Calculated properties

Within scalar-relativistic LDA, an isolated pair of neutral He and Cr atoms (lowest electronic state found, relative to the separate atoms) (remark: not checked against measurements) is found to have a V(r = 1.2 Å) of 4.613 eV, a V(r = 1.3 Å) of 3.050 eV, a V(r = 1.4 Å) of 1.980 eV, a V(r = 1.5 Å) of 1.277 eV, a V(r = 1.6 Å) of 0.846 eV and a V(r = 1.8 Å) of 0.412 eV. Within scalar-relativistic CCSD(T), an isolated pair of neutral Cr and Zn atoms (lowest electronic state found, relative to the separate atoms) (remark: not checked against measurements) is found to have a V(r = 1.3 Å) of 25.71 eV, a V(r = 1.4 Å) of 17.11 eV, a V(r = 1.5 Å) of 11.50 eV, a V(r = 1.6 Å) of 7.738 eV, a V(r = 1.8 Å) of 3.386 eV and a V(r = 2 Å) of 1.307 eV. Within scalar-relativistic Hartree-Fock, a pair of neutral Al and Sr atoms in vacuum (lowest electronic state found, relative to the separate atoms) (remark: not checked against measurements) is found to have a V(r = 0.5 Å) of 1037.0 eV, a V(r = 0.6 Å) of 586.9 eV, a V(r = 0.7 Å) of 352.7 eV, a V(r = 0.8 Å) of 228.6 eV, a V(r = 0.9 Å) of 157.2 eV and a V(r = 1 Å) of 111.2 eV. a pair of neutral He and Ti atoms in vacuum (lowest electronic state found, relative to the separate atoms) was studied in scalar-relativistic r²SCAN (remark: not checked against measurements; r2SCAN's free Ti atom has a configuration that isn't the lowest in CCSD(T)), where its V(r = 0.45 Å) equals 174.6 eV, its V(r = 0.5 Å) equals 130.0 eV, its V(r = 0.6 Å) equals 77.02 eV, its V(r = 0.7 Å) equals 48.85 eV, its V(r = 0.8 Å) equals 32.10 eV and its V(r = 0.9 Å) equals 21.26 eV. an isolated pair of neutral Sc and Cs atoms (lowest electronic state found, relative to the separate atoms) was studied in scalar-relativistic MP2 (remark: not checked against measurements), where its V(r = 0.9 Å) equals 280.1 eV, its V(r = 1 Å) equals 192.3 eV, its V(r = 1.1 Å) equals 130.9 eV, its V(r = 1.2 Å) equals 90.09 eV, its V(r = 1.3 Å) equals 63.92 eV and its V(r = 1.4 Å) equals 45.59 eV. an isolated pair of neutral Na and Re atoms (lowest electronic state found, relative to the separate atoms) was studied in scalar-relativistic r²SCAN (remark: not checked against measurements; lacks spin-orbit coupling, which matters here), where its V(r = 0.9 Å) equals 148.5 eV, its V(r = 1 Å) equals 96.42 eV, its V(r = 1.1 Å) equals 63.03 eV, its V(r = 1.2 Å) equals 41.75 eV, its V(r = 1.3 Å) equals 27.90 eV and its V(r = 1.4 Å) equals 18.76 eV. Within scalar-relativistic Hartree-Fock, a pair of neutral N and Zn atoms in vacuum (lowest electronic state found, relative to the separate atoms) (remark: not checked against measurements) is found to have a V(r = 0.125 Å) of 10068.8 eV, a V(r = 0.15 Å) of 7262.0 eV, a V(r = 0.2 Å) of 4110.4 eV, a V(r = 0.25 Å) of 2552.0 eV, a V(r = 0.3 Å) of 1707.7 eV and a V(r = 0.35 Å) of 1199.8 eV. Within scalar-relativistic CCSD(T), a pair of neutral Na and Ti atoms in vacuum (lowest electronic state found, relative to the separate atoms) (remark: not checked against measurements; less sure, as one determinant describes the pair poorly) is found to have a V(r = 1.8 Å) of 2.895 eV, a V(r = 2 Å) of 1.557 eV, a V(r = 2.2 Å) of 0.794 eV, a V(r = 2.4 Å) of 0.346 eV and a V(r = 2.6 Å) of 0.110 eV. a pair of neutral Ar and Ta atoms in vacuum (lowest electronic state found, relative to the separate atoms) was studied in scalar-relativistic PBE0 (remark: not checked against measurements), where its V(r = 0.3 Å) equals 7622.4 eV, its V(r = 0.35 Å) equals 5088.4 eV, its V(r = 0.4 Å) equals 3514.0 eV, its V(r = 0.45 Å) equals 2467.6 eV, its V(r = 0.5 Å) equals 1766.0 eV and its V(r = 0.6 Å) equals 970.2 eV. Within scalar-relativistic MP2, an isolated pair of neutral Sc and Ag atoms (lowest electronic state found, relative to the separate atoms) (remark: not checked against measurements) is found to have a V(r = 0.7 Å) of 555.2 eV, a V(r = 0.8 Å) of 324.1 eV, a V(r = 0.9 Å) of 197.5 eV, a V(r = 1 Å) of 124.5 eV, a V(r = 1.1 Å) of 79.95 eV and a V(r = 1.2 Å) of 51.75 eV. a pair of neutral Mn and Ag atoms in vacuum (lowest electronic state found, relative to the separate atoms) was studied in scalar-relativistic Hartree-Fock (remark: not checked against measurements), where its V(r = 2 Å) equals 2.456 eV, its V(r = 2.2 Å) equals 0.867 eV and its V(r = 2.4 Å) equals 0.116 eV. Within scalar-relativistic MP2, a pair of neutral Co and Rh atoms in vacuum (lowest electronic state found, relative to the separate atoms) (remark: not checked against measurements) is found to have a V(r = 0.3 Å) of 7805.0 eV, a V(r = 0.35 Å) of 5242.1 eV, a V(r = 0.4 Å) of 3637.0 eV, a V(r = 0.45 Å) of 2598.4 eV, a V(r = 0.5 Å) of 1908.8 eV and a V(r = 0.6 Å) of 1016.2 eV. Within scalar-relativistic MP2, an isolated pair of neutral N and Sc atoms (lowest electronic state found, relative to the separate atoms) (remark: not checked against measurements) is found to have a V(r = 0.35 Å) of 943.0 eV, a V(r = 0.4 Å) of 683.9 eV, a V(r = 0.45 Å) of 511.6 eV, a V(r = 0.6 Å) of 216.4 eV, a V(r = 0.7 Å) of 119.5 eV and a V(r = 0.8 Å) of 65.28 eV. Within scalar-relativistic PBE0, a pair of neutral Ni and Zr atoms in vacuum (lowest electronic state found, relative to the separate atoms) (remark: not checked against measurements) is found to have a V(r = 1.2 Å) of 36.52 eV, a V(r = 1.3 Å) of 20.99 eV, a V(r = 1.4 Å) of 11.54 eV, a V(r = 1.5 Å) of 5.807 eV, a V(r = 1.6 Å) of 2.352 eV and a V(r = 1.8 Å) of -0.917 eV. an isolated pair of neutral Zn and Zr atoms (lowest electronic state found, relative to the separate atoms) was studied in scalar-relativistic MP2 (remark: not checked against measurements), where its V(r = 0.9 Å) equals 201.9 eV, its V(r = 1 Å) equals 128.0 eV, its V(r = 1.1 Å) equals 82.70 eV, its V(r = 1.2 Å) equals 54.11 eV, its V(r = 1.3 Å) equals 35.70 eV and its V(r = 1.4 Å) equals 23.80 eV. Within scalar-relativistic r²SCAN, a homonuclear pair of neutral cesium atoms in isolation (lowest electronic state found, relative to the separate atoms) (remark: not checked against measurements) is found to have a V(r = 1.4 Å) of 97.73 eV, a V(r = 1.5 Å) of 72.39 eV, a V(r = 1.6 Å) of 54.12 eV, a V(r = 1.8 Å) of 29.83 eV, a V(r = 2 Å) of 16.41 eV and a V(r = 2.2 Å) of 9.126 eV.